Computed values

conversion of adsorbed CH₃CH₂I to adsorbed C₂H₅ plus adsorbed iodine on Ru(0001) covered beforehand by 1.3 DMBD per nm², 1.59 nm² cell, dmbd: 2,3-dimethylbutadiene by rev-vdW-DF2 (remark: this method missed its lab check on clean surfaces' barriers; further bonds break past the saddle) → energy barrier for the surface reaction from the adsorbed initial state 0.16 eV, transition-state energy relative to the separately adsorbed products 1.66 eV
elementary step CH₃OH* → CH₃O* + H* on the Si-terminated ZrSi₂(021) surface, axes c < a < b by r2SCAN+rVV10//rev-vdW-DF2 (remark: the same calculation in rev-vdW-DF2 missed its lab check) → energy barrier for the surface reaction from the adsorbed initial state 0.42 eV, ETS − E(gas-phase reactant) -0.39 eV
reaction Ru(Me-amd)(CO)* → Ru(Me-amd)* + CO* on Al/Ru-terminated RuAl(110), Me-amd: N,N'-dimethylacetamidinate by r2SCAN+rVV10//rev-vdW-DF2 (remark: the same calculation in rev-vdW-DF2 missed its lab check; the slab's lower magnetic state isn't used) → energy barrier for the surface reaction from the adsorbed initial state 0.56 eV
the reaction NH3* → NH2* + H* on Rh(211) precovered with 1.7 acac per nm², 1.78 nm² cell, acac: acetylacetonate by optB88-vdW//rev-vdW-DF2 (remark: the same calculation in rev-vdW-DF2 missed its lab check on clean surfaces' barriers) → energy barrier for the surface reaction from the adsorbed initial state 1.15 eV, transition-state energy relative to the separately adsorbed products 1.25 eV
reaction Zr(N(CH3)2)* → Zr(CH3NCH2)* + H* on Al-terminated D023-ZrAl3(110) by optB88-vdW//rev-vdW-DF2 (remark: the same calculation in rev-vdW-DF2 missed its lab check; the barrier may be too low, as DFT didn't follow the whole path) → energy barrier for the surface reaction from the adsorbed initial state 0.84 eV
the reaction CuO(iPr-amd)* → CuO* + iPr-amd* on Cu(111), iPr-amd: N,N'-diisopropylacetamidinate by RPBE//rev-vdW-DF2 (remark: the saddle has no imaginary mode on a rigid slab) → energy barrier for the surface reaction from the adsorbed initial state 1.12 eV
the reaction HCOOH* → HCO* + OH* on Mo(110) precovered with 2.9 (CH3)3CN per nm², 1.75 nm² cell by rev-vdW-DF2 (remark: this method missed its lab check on clean surfaces' barriers) → energy barrier for the surface reaction from the adsorbed initial state 0.33 eV, transition-state energy relative to the separately adsorbed products 1.79 eV
surface reaction CH₃_ads → CH₂_ads + H_ads on Ti₅Si₃(0001), Si/Ti termination by r2SCAN+rVV10//rev-vdW-DF2 (remark: the same calculation in rev-vdW-DF2 missed its lab check; run without spin, with rev-vdW-DF2's change with spin added; the program warned about an electronic state) → energy barrier for the surface reaction from the adsorbed initial state 1.12 eV
the reaction SiF3CH3* → SiF2CH3* + F* on Co/Si-terminated CoSi2(110) by RPBE//rev-vdW-DF2 (remark: the reactant is unbound in this method, so this means little) → energy barrier for the surface reaction from the adsorbed initial state 1.42 eV
the reaction CHOH* → CH* + OH* on Mo/Si-terminated tetragonal MoSi2(110) by rev-vdW-DF2 (remark: this method missed its lab check) → energy barrier for the surface reaction from the adsorbed initial state 0.10 eV
the reaction Ti(CH3CH(CH3)O)2* → Ti(CH3CH(CH3)O)(CH3C(CH3)O)* + H* on Si/Ti-terminated C54-TiSi2(131) (axes a < b < c) by r2SCAN+rVV10//rev-vdW-DF2 (remark: the same calculation in rev-vdW-DF2 missed its lab check; the barrier may be too low, as DFT didn't follow the whole path) → energy barrier for the surface reaction from the adsorbed initial state 0.96 eV
HCOOH* → CHOH* + O* on Ir(211) already carrying 9.1 × 10¹⁴ CO/cm², supercell area of 1.09 nm² by optB88-vdW//rev-vdW-DF2 (remark: the same calculation in rev-vdW-DF2 missed its lab check on clean surfaces' barriers; the barrier may be too high, as the path starts above the reactants' lowest state) → energy barrier for the surface reaction from the adsorbed initial state 1.51 eV, transition-state energy relative to the separately adsorbed products 0.44 eV, ETS − E(gas-phase reactant) 0.82 eV, difference in gas-referenced transition-state energy between the covered and clean surfaces (covered − clean) 1.30 eV
reaction Cu(hfac)(cod)* → Cu(cyclo[CCH2CH2CHCHCH2CH2CH])(hfac)* + H* on Al-terminated θ-CuAl2(001), cod: 1,5-cyclooctadiene, hfac: hexafluoroacetylacetonate by r2SCAN+rVV10//rev-vdW-DF2 (remark: the same calculation in rev-vdW-DF2 missed its lab check; a bond is so stretched that an adsorbate may be little more than its pieces; a lower path, on which other bonds change too, may exist; it probably has a faster way to split) → energy barrier for the surface reaction from the adsorbed initial state 1.46 eV
reaction NiCp(NO)* → Ni(cyclo[CCHCHCHCH])(NO)* + H* on Ni-terminated δ-Ni2Si(100) (axes b < a < c) by rev-vdW-DF2 (remark: this method missed its lab check; an adsorbate's ring lies on the surface, and has nearly left its metal) → energy barrier for the surface reaction from the adsorbed initial state 1.07 eV
the reaction IrCl(CO)3* → IrCl(CO)2* + CO* on Si-terminated IrSi(011) (axes b < a < c) precovered with 3.8 N(CH3)2 per nm², 1.57 nm² cell by r2SCAN+rVV10//rev-vdW-DF2 (remark: the same calculation in rev-vdW-DF2 missed its lab check on clean surfaces' barriers; it may split as it lands; the saddle has no imaginary mode on a rigid slab; the top lies below the separated reactants or products) → energy barrier for the surface reaction from the adsorbed initial state -0.01 eV
the reaction CH3* → CH2* + H* on Si-terminated PtSi(011) (axes b < a < c) precovered with 3.8 CH3 per nm², 1.58 nm² cell by optB88-vdW//rev-vdW-DF2 (remark: the same calculation in rev-vdW-DF2 missed its lab check on clean surfaces' barriers) → energy barrier for the surface reaction from the adsorbed initial state 1.88 eV, transition-state energy relative to the separately adsorbed products 1.10 eV, difference in gas-referenced transition-state energy between the covered and clean surfaces (covered − clean) 0.03 eV
splitting of Ta(CH₃)₃Cl₂* into Ta(CH₃)₂Cl₂* and CH₃* on the aluminum-terminated (110) face of Al₃Ta already carrying 17.2 adsorbed hydrogen atoms per square nanometer, supercell area of 1.4 nm² by rev-vdW-DF2 (remark: this method missed its lab check on clean surfaces' barriers; the surface itself rearranges; the layer rearranges into a higher form than its reference, and a lower one may exist; the search may have missed a lower arrangement of the layer; may include a further rebuilding of the surface; only an estimate, as no saddle converged; DFT didn't follow the whole path) → energy barrier for the surface reaction from the adsorbed initial state 0.98 eV
elementary step Ni(CO)* → CO* + Ni* on an Al/Ni-terminated NiAl(110) slab carrying 4.3 preadsorbed Al(CH₃) per nm², supercell area of 0.94 nm² by rev-vdW-DF2 (remark: this method missed its lab check on clean surfaces' barriers; the barrier may be too high, as the path starts above the reactants' lowest state) → energy barrier for the surface reaction from the adsorbed initial state 1.88 eV, transition-state energy relative to the separately adsorbed products 1.26 eV, difference in gas-referenced transition-state energy between the covered and clean surfaces (covered − clean) -0.51 eV
the reaction SiHF2* → SiF2* + H* on Pt(111) by RPBE//rev-vdW-DF2 (remark: the saddle is mainly another motion than the bond's breaking) → energy barrier for the surface reaction from the adsorbed initial state 0.08 eV
the reaction SiI3OCH(CH2N(CH3)2)(CH3)* → SiI2OCH(CH2N(CH3)2)(CH3)* + I* on Ni/Si-terminated NiSi(010) (axes b < a < c) by RPBE//rev-vdW-DF2 (remark: the surface itself rearranges; it probably has a faster way to split; may include a sideways shift of the top layer, which this method favours) → energy barrier for the surface reaction from the adsorbed initial state 0.73 eV